Calculated properties

According to r²SCAN, KNaTa2O6 (311) [Fm-3m] has a specific surface energy of 1.14 J m-2.
At the r²SCAN level, Hf3Mo9N16 [P2/m] shows a volume of 11.1 Å3/atom.
According to HSEsol, Ba3In2As4 [Pnnm] has a magnetization M of 0.00 Bohr magnetons per atom.
According to r²SCAN, Co2Ni7Si3 [P4/mmm] has a volume of 10.5 Å3/atom.
At the r²SCAN level, ScHfAu4 [Cmmm] shows a crystallographic density Dx of 15.35 g cm⁻³, an energy above the lowest-energy combination of other phases of -33 meV atom⁻¹, a cohesive energy Ec of 4.77 eV per atom and an electronic DOS g(EF) of 0.18 per eV per atom.
According to HSE, Ca15MgIn31AlO64 [R3m] has a computed energy band gap of 3.46 eV.
According to derived from a search for surface states (r2SCAN+rVV10), MgGeN2 [I-42d] (remark: may differ on a face or cut of like energy) has a semi-local surface gap normalised to the bulk value, Eg,surf/Eg,bulk of 76 %.
At the HSE level, GaAl3SbAs3 [Pmm2] shows a computed energy band gap of 1.36 eV.
According to the study of a defect (r2SCAN, against HSE06's band edges), a hydrogen interstitial defect in LiBaCuSiTe4 [I-4] has a defect formation energy for a midgap Fermi level, minimized over the allowed atomic chemical potentials of 1.62 eV.
According to r2SCAN+rVV10, GaC5NH5I3 [P-1] has a crystallographic density Dx of 3.18 g cm⁻³, an energy above the lowest-energy combination of other phases of 135 meV atom⁻¹ and a cohesive energy Ec of 4.35 eV per atom.
According to a learned potential, harmonic, on a structure that the potential relaxed and DFT didn't, SrHfSiO5 [C2/c] has a frequency of the softest zone-centre optic mode with a machine-learning interatomic potential (negative when imaginary) of 31 cm-1, a highest Γ-point phonon frequency without LO-TO splitting (machine-learning potential) of 980 cm-1, a lowest phonon frequency at cell-doubling wavevectors from a machine-learning potential (negative if imaginary) of 19 cm-1, a MLIP minimum phonon frequency ω_min (negative if imaginary, otherwise 0) of -25 cm-1 and a phonon ω_max (MLIP) of 1014 cm-1.
According to r²SCAN, Sc7Hf12TiMo4N24H [P1] (spin polarisation off) has a formation energy from the elements of -1.74 eV per atom.